DFT results

- AlNbO4 in Pnc2, No. 30: MVS harmonic average of the effective mass of holes over crystal directions 2.035 m_0
- Ba2CaO8V2 in R-3m, No. 166: HSE06 hybrid DFT calculated Eg (direct) 5.648 eV
- AuMnS2 in R-3m: HSE06 hybrid DFT (remark: doubtful: it relaxed to a cell whose proportions differ from the given one's by over 8%) calculated band gap 0.00 eV
- AlTe in Fm-3m, No. 225: rVV10 (remark: without LO-TO splitting) highest Γ-point phonon frequency 106 cm-1
- WIr3 in Pm-3m: MACE-MPA-0 (machine-learned potential) E_f -0.29 eV/atom
- KNbO3 in Amm2, No. 38, biaxial ε∥ = -1.6%, (010) plane: DD-r2SCANH calculated band gap 4.13 eV
- AsCd2Ge2P2Sb in C2, No. 5: r2SCAN meta-GGA softest optical mode frequency at q = 0 (negative if unstable) 50.45 cm-1
- HfMoPdTi in P4mm, No. 99: DFT-LDA E_f -0.46 eV/atom
- LaPdSi in P-6m2, No. 187, -1.2% [1-100] uniaxial strain: DFT (PBEsol) calculated band gap 0.00 eV
- ordered Mo0.5W0.5Fe4 in Cmmm, No. 65: DFT (PBEsol) (remark: doubtful: it relaxed to a cell whose proportions differ from the given one's by over 8%) B0 234 GPa
- CuLaO in P4/nmm, No. 129: DFT (PBEsol) (remark: without LO-TO splitting) highest Γ-point phonon frequency 468 cm-1
- V3Ru in Immm: DFT (PBEsol) volume 12.9 A^3/atom
- CdAlPSe in R3m: DFT (PBEsol) (remark: without LO-TO splitting) highest Γ-point phonon frequency 404 cm-1
- BaCuAlSi2 in I-4m2: SG4 E_f -0.37 eV/atom
- Pt5AuIn2 in I4/mmm: DFT (PBEsol) electron-phonon resistivity at 300 K 21.1 μΩ-cm
- S4TeZr in P2/m, No. 10: HSE06+D3(BJ) volume 22.3 A^3/atom
- Ag2KSbSe4 in I-42m, No. 121, biaxial ε∥ = -0.5%, (100) plane: HISS volume 29.2 A^3/atom
- ScNiAs in F-43m: DFT-LDA B0 141 GPa
- Al2S4Te in C2/m, No. 12, constrained to the Ga2TeS4 lattice: rVV10 calculated band gap 1.49 eV
- BaO4PtRb2 in I-4m2, No. 119, constrained to the K2BaPtO4 lattice: HSE06 hybrid DFT (remark: doubtful) calculated Eg (direct) 0.663 eV
- CaLaNS in R3m, No. 160: PET-MAD-S 1.6 (machine-learned potential) G_Hill 45.49 GPa, Young's modulus (Voigt–Reuss–Hill average) 114.4 GPa, elastic tensor component C11 135.0 GPa, elastic tensor component C12 59.35 GPa, elastic tensor component C13 43.67 GPa, elastic tensor component C33 143.0 GPa
- BiCa in P63/mmc, No. 194, biaxial ε∥ = +0.8%, (0001) plane: DFT (PBEsol) calculated band gap 0.00 eV
- AsPd4Sb3Sr4 in Imm2, No. 44: PET-OMAD-S (machine-learned potential) G_Hill 20.48 GPa, Young's modulus (Voigt–Reuss–Hill average) 55.06 GPa, maximum zone-centre phonon frequency ω_max of the modelled cell 220.3 cm-1, enthalpy of mixing ΔH_mix from the P63/mmc end members SrPdSb and SrPdAs 7.379 meV/atom, isotropic Poisson ratio (VRH) 0.344, longitudinal sound velocity vl (polycrystalline) 3.629 km s⁻¹
- Cl2Sn in C2/m, No. 12, biaxial ε∥ = -1.2%, (100) plane: rVV10 (remark: without LO-TO splitting) highest Γ-point phonon frequency 226 cm-1